Simulation summary

## an O vacancy with added F near the interface of amorphous Al2O3 on amorphous SiO2, 5.2 Å into the amorphous Al2O3 from interface 1
DFT-r2SCAN results
remark: one site in one model; one charge is only metastable; the glass itself may hold the carrier; includes a wider rearrangement of the stack; the same calculation in HSE06 missed its lab check
ε(+1/0) − E_VBM, a-Al2O3: 4.81 eV